DFT-r2SCAN run on Si-I, substitutional germanium impurity complexed with a substitutional sulfur impurity, net charge 0 e (remark: such values missed their lab check; one k-point can split like atoms by about 0.3 eV; the frozen core may make Si's shifts 10 to 20% too large) finished: average change in silicon 2p binding energy from its perfect-crystal value for 2 atoms 5.0 Å from the defect center (initial-state approximation) = 0.06 eV